DFT results

MgAu3 (Pmmn); r²SCAN; theoretical density 14.75 g cm⁻³; E_coh per atom 3.40 eV/atom; N(EF) 0.281 per eV per atom
Sr6Mn3O11 (Immm); r²SCAN+U; theoretical density 5.26 g cm⁻³; energy relative to competing phases -16 meV/atom
AgLi5O3 (R-3m, #166); GGA-PBE; theoretical density 3.49 g cm⁻³; energy relative to competing phases 175 meV/atom; E_coh per atom 3.61 eV/atom; N(EF) 0.15 per eV per atom
Mn5O6(P2O7) (P-1); r²SCAN; volume per atom 14.3 A^3/atom